Computed values

* Re2WI9 [No. 11]: HSE06 calculated least direct gap 0.40 eV
* BaCu3PaSe5 [C2/m]: r2SCAN energy of formation -1.14 eV per atom